Simulation summary

According to hybrid DFT (HSE06), W on Hf's site in monoclinic HfO2 (space group P21/c) (charge -2, spin 1, about C1 symmetry, nucleus: Hf with 7 O at 2.04 to 2.25 Å, 3.45 Å from the atom with the most spin) (remark: hardly checked against measurements for such a metal; this charge is never the stable one; the isotropic part lacks core polarization) has an isotropic hyperfine coupling constant of ¹⁷⁷Hf of 12.7 MHz and an axial part (A∥ − A_iso)/2 of the ¹⁷⁷Hf hyperfine tensor of 0.28 MHz.
At the PBEsol on HSE06 geometries level, an O interstitial (O_i) in hafnium zirconate (space group Pc) (polar orthorhombic phase, Hf and Zr in alternate (001) planes, charge -1, spin 1/2, about C1 symmetry, nucleus: Hf with 8 O at 2.05 to 2.33 Å, 4.32 Å from the atom with the most spin) (remark: this charge is never the stable one; the isotropic part lacks core polarization) shows an isotropic hyperfine coupling constant of ¹⁷⁷Hf of 8.15 MHz and an axial part (A∥ − A_iso)/2 of the ¹⁷⁷Hf hyperfine tensor of 3.99 MHz.
At the hybrid DFT (HSE06) level, a missing Si atom (V_Si) in zircon-type hafnium(IV) silicate (charge +1, spin 3/2, about Cs symmetry, nucleus: Hf with 8 O at 2.11 to 2.22 Å, 4.63 Å from the atom with the most spin) (remark: this charge is never the stable one; a lower, rearranged state exists; the state is in doubt; the ground state is unsure; the isotropic part lacks core polarization) shows an isotropic hyperfine coupling constant of ¹⁷⁷Hf of -5.50 MHz and an axial part (A∥ − A_iso)/2 of the ¹⁷⁷Hf hyperfine tensor of -0.27 MHz.